Calculated properties

Fr4AuBr3 in Cmmm, No. 65, neutral Br_{Au}, supercell size: 32 atoms, reference: pure elements
functional: SCAN+rVV10
remark: doubtful: it includes the strain energy of another functional's geometry
E_f: -3.6 eV

Hf3Co8Cu in R3m, No. 160, neutral V_{Co} (site 4 of 4), supercell size: 36 atoms, reference: pure elements
functional: MACE-MPA-0 (machine-learned potential)
E_f: 1.6 eV

Ta2NbWS8 in P-6m2, No. 187, neutral Nb_{Ta}, supercell size: 36 atoms, reference: pure elements
functional: r2SCAN+D3(BJ)
E_f: 0.0 eV

La2Sc2Bi2P in I4/mmm, No. 139, neutral V_{La}, supercell size: 35 atoms, reference: pure elements
functional: LDA
remark: doubtful: it includes the strain energy of another functional's geometry
E_f: 2.2 eV

Au4AgZn2Al in R-3m, No. 166, neutral Zn_{Ag}, supercell size: 32 atoms, reference: pure elements
functional: PET-OMAD-S (machine-learned potential)
E_f: -0.3 eV

Zr2PdGe2 in C2/m, neutral Zr vacancy (15-fold site), 30-atom cell, from the pure elements
functional: rev-vdW-DF2
remark: doubtful: it includes the strain energy of another functional's geometry
E_f: 3.3 eV

Zn3GaAl12 in P4/mmm, No. 123, neutral V_{Zn} (site 1 of 2), supercell size: 32 atoms, reference: pure elements
functional: PET-OMat-S (machine-learned potential)
E_f: 0.5 eV

WSi4C5 in R3m, neutral Si vacancy (site 2 of 4), 40-atom cell, from the pure elements
functional: r²SCAN
E_f: 6.8 eV

Mg8Pt2Bi3 in Cmmm, neutral Pt vacancy, 26-atom cell, from the pure elements
functional: GGA-PBEsol
E_f: 2.9 eV

YNi4Sb2 in P4_2/mnm, No. 136, neutral Sb_{Y}, supercell size: 28 atoms, reference: pure elements
functional: PET-OMAD-S (machine-learned potential)
E_f: 3.8 eV

Pt2Cu3Al2 in R3m, No. 160, neutral V_{Cu} (next to 6 Al and 6 Cu), supercell size: 28 atoms, reference: pure elements
functional: r²SCAN
E_f: 1.1 eV

KLuO2 in P6_3/mmc, No. 194, neutral K_{i}, supercell size: 32 atoms, reference: pure elements
functional: LDA
remark: doubtful: it includes the strain energy of another functional's geometry
E_f: 5.0 eV

RuCo2Ni3Al6 in I4mm, neutral Co vacancy (14-fold site), 24-atom cell, from the pure elements
functional: GAM
remark: doubtful: it includes the strain energy of another functional's geometry
E_f: 2.1 eV

Fe3Co8Ga5 in R-3m, No. 166, neutral V_{Fe} (site 1 of 2), supercell size: 48 atoms, reference: pure elements
functional: GGA-PBEsol
E_f: 2.1 eV

Ge2VF8 in C2/m, No. 12, neutral Ge_{i}, supercell size: 33 atoms, reference: pure elements
functional: rVV10
remark: doubtful
E_f: -0.2 eV

Pb6SeTe5 in Pmmm, neutral Pb vacancy (site 2 of 4), 24-atom cell, from the pure elements
functional: PET-MAD-S 1.6 (machine-learned potential)
E_f: 1.4 eV

Co2PtNi2Al3 in Cmmm, neutral Ni-on-Pt antisite, 32-atom cell, from the pure elements
functional: optB86b-vdW
remark: doubtful: it includes the strain energy of another functional's geometry
E_f: 0.3 eV

La2Ru3RhGe4 in P-4m2, neutral La-on-Ru antisite (site 1 of 3), 30-atom cell, from the pure elements
functional: GGA-PBEsol
E_f: 2.6 eV

In4NAs3 in Amm2, neutral In-on-As antisite (site 1 of 2), 32-atom cell, from the pure elements
functional: LDA
remark: doubtful: it includes the strain energy of another functional's geometry
E_f: 1.2 eV

Mg2NiAu4 in I4/mmm, No. 139, neutral V_{Ni}, supercell size: 28 atoms, reference: pure elements
functional: SOGGA
E_f: 1.2 eV

MgB2F8 in C2/m, No. 12, neutral V_{B}, supercell size: 33 atoms, reference: pure elements
functional: r2SCAN+D3(BJ)
E_f: 14.1 eV

Pb5SnSSe5 in P1, No. 1, neutral V_{Se} (site 2 of 5), supercell size: 36 atoms, reference: pure elements
functional: PET-OMat-S (machine-learned potential)
E_f: 2.3 eV

SrAg2Si2 in I4/mmm, No. 139, neutral V_{Si}, supercell size: 25 atoms, reference: pure elements
functional: MACE-MPA-0 (machine-learned potential)
E_f: 1.2 eV

RbTlC2O6 in R-3, No. 148, neutral V_{C}, supercell size: 30 atoms, reference: pure elements
functional: SevenNet-0 (machine-learned potential)
E_f: 5.5 eV